Calculated properties

Q: What does SevenNet-l3i5 (machine-learned potential) give for LaYO3 [P3m1, No. 156]?
A: The atomic volume is 15.3 Å^3/atom.

Task: estimate the DFT (PBEsol) result for a neutral N monovacancy (VN) in Hf3C2N [Immm, No. 71] (30 atoms per supercell, pure elements as reference).
Answer: E_form 3.69 eV

Q: What does r2SCAN+rVV10 give for a sheet of HfTaTe4 [P2/m] (3 layers)?
A: The work function φ is 4.60 eV.

Q: What does DFT-LDA give for the (11-20) surface plane of HgZnTe2 [R3m, No. 160] (thickness t = 8.9 Å)?
A: The E_surf is 0.29 J/m².